Computed values

MgHg2Se2S in Cmc2_1; r²SCAN+rVV10; C11: 74.5 GPa; C12: 47.9 GPa; C13: 39.4 GPa; C22: 74.4 GPa; C23: 40.1 GPa; C33: 88.1 GPa
Pd4PtIn5 in P4/mmm; r2SCAN; bare Drude plasma energy: 7.35 eV; minimum unscreened ħω_p over polarizations: 7.07 eV; energy of the lowest plasmon mode: 11.51 eV; plasmonic FOM (−Re ε/Im ε) at 633 nm: 0.38; αs (opaque sample): 30 %; luminous transmittance T_lum for a 10 nm thin film: 43 %